DFT results

PBEsol + dilute-defect thermodynamics gives an added Al atom in PtAl (P213, cubic) (having taken the site of one Pt, which it pushed off) (remark: not checked against measurements; a host atom left its site as it relaxed; may not be converged with the cell's size) an effective formation energy at low temperature (stoichiometric crystal) of 4.79 eV.